First-principles data

Formula	Symmetry	System	Functional	Result
MgZnSnGeN4	Pc	-	DFT-r2SCAN	enthalpy of formation -0.4 eV per atom
Zr3O	P6322	-	DFT-r2SCAN	B0 141 GPa
GdSBr	Pmmn	-	r2SCAN+rVV10	magnetic moment per atom 0.0 μB per atom
ordered In0.2Al0.8N(010) slab	Cmc2_1, orthorhombic	-	DFT-r2SCAN	γ_surf 2.1 J/m²
pyrite-type CdS2	Pa-3	-	r2SCAN+rVV10	volume 21 Å3/atom
Th2CAs	R-3m	-	DFT-r2SCAN	volume 23 Å3/atom
V5Ag8K2Rb5O20	C2, monoclinic	-	r2SCAN+rVV10	smallest separation ΔE_min to the next band for near-edge hole states 0.26 eV; hole effective mass in the lightest direction 1.11 m_0; energy separation between the VBM and the opposite-spin valence band edge 0.00 eV; vertical energy spacing from the valence band edge to the next band below 0.40 eV
Ti4Li2N5	P-3m1, trigonal	-	DFT-r2SCAN	mean surface energy of the equilibrium morphology 0.59 J/m²; largest {hkl} Wulff area fraction 67 %; Wulff shape flatness 4.64; equilibrium crystal shape (ECS) elongation 1; particle sphericity from the Wulff construction 0.60; energy of formation for a particle 5 nanometres in size -1.551 eV per atom
chalcopyrite In0.5Ga0.5Sb	-	-	r2SCAN+rVV10	elastic shear modulus 28 GPa; elastic modulus 71 GPa
Ni2Pd5	P-3	(0001) surface, slab: large	RPBE	adsorption energy of atomic hydrogen at the GGA-RPBE level -0.24 eV; adsorption energy of atomic sulfur at the GGA-RPBE level -0.84 eV; ΔE_H* − ΔE_S* (RPBE) 0.61 eV
Co5FeHf2B2	P4/mbm, tetragonal	double counting: fixed, kelvin: 600	r2SCAN+DMFT at 600 K with a fixed double counting, paramagnetic	band gap of the paramagnetic state from DMFT 0.0 eV; largest persistent on-site moment along one axis in the paramagnetic DMFT solution 2.58 μ_B; largest equal-time local moment along one axis in DMFT 2.79 μ_B
ordered CdSe0.5S0.5	R-3m, rhombohedral	-	DFT-HSE06	computed lowest direct bandgap 0.76 eV; computed band-gap energy (incl. SOC) 0.50 eV
Ga2Cu9Pt3IrNi	Pm, monoclinic	-	r2SCAN+rVV10	B0 201 GPa
α-AgF2	Pbca	(100) surface	r2SCAN+rVV10	IP 7.4 eV
Ni4Bi7AsO24	P2/c, monoclinic	-	r2SCAN+U	elastic shear modulus 69 GPa; elastic modulus 180 GPa
Ir2VN(0001) slab	R3m, rhombohedral	-	DFT-r2SCAN	γ_surf 2.0 J/m²
Zr2Ge2SbTe	P4/nmm	-	DFT-r2SCAN	largest {hkl} Wulff area fraction 88 %; Wulff shape flatness 13.50; equilibrium crystal shape (ECS) elongation 1; particle sphericity from the Wulff construction 0.38
La27As26I	Pm-3m, cubic	-	r2SCAN+rVV10	D_calc 6.88 g/cm3; decomposition energy (negative if stable) 367 meV per atom; E_coh per atom 5.07 eV per atom; electronic DOS g(EF) 0.28 per eV per atom
Ir15Os3W14	P1, triclinic	-	DFT-r2SCAN	D_calc 21.19 g/cm3; decomposition energy (negative if stable) 0 meV per atom; E_coh per atom 7.88 eV per atom; electronic DOS g(EF) 0.55 per eV per atom
ScLi2Ge2	I4/mmm, tetragonal	-	DFT-r2SCAN	D_calc 3.97 g/cm3; decomposition energy (negative if stable) 46 meV per atom; E_coh per atom 3.53 eV per atom; electronic DOS g(EF) 0.24 per eV per atom
Na2Th8(CN2)5N8	R-3m	-	DFT-r2SCAN	D_calc 6.90 g/cm3; decomposition energy (negative if stable) 4 meV per atom; E_coh per atom 6.59 eV per atom
AlCsTe2	C2/c, monoclinic	-	DFT-r2SCAN	B0 11 GPa
TaN2H	R3m, rhombohedral	-	r2SCAN+rVV10	computed E_gap 2.2 eV
Sn8AlPd39Sc7Si	Imm2, orthorhombic	-	DFT-r2SCAN	D_calc 9.53 g/cm3; E_coh per atom 4.66 eV per atom; electronic DOS g(EF) 0.187 per eV per atom